1. monoclinic PbSnSSe in Pm: rev-vdW-DF2 volume 27.0 Å3/atom
2. KScSn2O6 in Pmm2, +1.5% biaxial strain in the (010) plane: PBE maximum distance from Sn to its first-shell neighbors 2.130 Å, ε⊥ (normal to the (010) plane) -0.812 %
3. tetragonal ordered In₀.₇₅Ga₀.₂₅Te in I422: PET-OMAD-S (machine-learned potential) softest optical mode frequency at q = 0 (negative if unstable) -38.40 cm-1
4. AlGaV2Se8 in C2, +0.75% biaxial strain in the (001) plane: PBE0+D3(BJ)-ATM theoretical energy gap 1.60 eV
5. hexagonal ReW₃Se₈ in P6̄m2, +0.8% [112̄0] uniaxial strain: PBE+D3(BJ) lattice parameter c 25.42 Å, volumetric mass density 9.564 g/cm3, mean distance to the closest neighbouring atom 2.529 Å, shortest Se–X distance (X in the first shell) 2.519 Å, maximum distance from Se to its first-shell neighbors 2.538 Å, average lateral strain -0.142 %
6. tetragonal Nb₂PbSrO₆ in P4/mmm: SevenNet-l3i5 (machine-learned potential) stiffness matrix element C44 40.25 GPa, VRH Poisson's ratio 0.325, longitudinal sound speed in the polycrystalline material 5.955 km s⁻¹, polycrystalline transverse sound velocity 3.030 km s⁻¹, Debye characteristic temperature from elastic data 421.8 K
7. rhombohedral AlBiO₃ in R3: PBE volume 12.6 Å3/atom
8. trigonal Sn₄C₃Ge in P3m1, biaxial ε∥ = +0.75%, (112̄0) plane: PBEsol ε⊥ (normal to the (112̄0) plane) -0.553 %
9. IrPt3Ni4Si8 in Pm, -0.8% uniaxial strain along [100]: SevenNet-0 (machine-learned potential) volume 13.8 Å3/atom
10. 2H-Si₀.₅Ge₀.₅: PET-MAD-S 1.6 (machine-learned potential) enthalpy of formation 0.03 eV per atom
11. Heusler SnCuRh₂ in Fm3̄m, biaxial ε∥ = +1.2%, (001) plane: WC average DOS within approximately ±0.2 eV of the Fermi level 0.400 states/eV per atom, avg. Fermi velocity vF 5.047 10⁵ m/s
12. hexagonal KGeAsI₂ in P6̄m2, at 1.5 gigapascals: revPBE volume 37.1 Å3/atom
13. trigonal Be₂MgAs₂ in P3̄m1: PBEsol (remark: without LO-TO splitting) highest Γ-point phonon frequency 480 cm-1
14. hexagonal Sr₂CsAsI₂ in P6̄m2: PBEsol Debye characteristic temperature from elastic data 165.0 K
15. cubic CeTl₃F₆ in Fm3̄m, at 0.5 gigapascals: PBEsol volume 22.2 Å3/atom
16. tetragonal Ru₂MoTi in P4/mmm: PBEsol volumetric mass density 10.09 g/cm3, mean distance to the closest neighbouring atom 2.617 Å, cell length a 2.958 Å, lattice parameter c 6.513 Å, mean bond length between the Mo site and its 14 nearest neighbours 2.865 Å